MgZn$_{2}$O$_{3}$ (space group Immm) | DFT (PBEsol) | relative energy vs. the Imm2 polymorph 23.87 meV/atom